InSb3Se6, sheet by r2SCAN (remark: doubtful) -> electron affinity (EA) 4.6 eV
BiSbSe3, sheet, +2.4% biaxial strain in its plane by HSE06 (remark: doubtful) -> electron affinity (EA) 5.4 eV
Bi3SbTe6, sheet by PBEsol -> electron affinity (EA) 4.4 eV
tungsten disulfide, sheet, biaxial in-plane strain ε = +1% by HSE06 -> electron affinity (EA) 4.0 eV
Bi3InSeSTe4, sheet by PBE0@PBE (remark: doubtful) -> electron affinity (EA) 4.0 eV
TiSSe, sheet, on the lattice of MoSSe by PW91 (remark: doubtful) -> electron affinity (EA) 5.6 eV
Sc2BiSbSe4Te2, sheet, biaxial in-plane strain ε = +2% by PBEsol (remark: doubtful) -> electron affinity (EA) 3.7 eV
GeS2, sheet by HSEsol -> electron affinity (EA) 3.8 eV
ordered Mo0.25W0.75Se1.5Te0.5, sheet by PBE0@PBE (remark: doubtful) -> electron affinity (EA) 2.8 eV
GeSc2Se4, sheet, biaxial in-plane strain ε = -1.5% by vdW-DF-C09 (remark: doubtful) -> electron affinity (EA) 5.0 eV
ordered InSe0.5S0.5, sheet by vdW-DF-cx (remark: doubtful) -> electron affinity (EA) 4.7 eV
MgPbO2, sheet by PBEsol (remark: doubtful) -> electron affinity (EA) 2.2 eV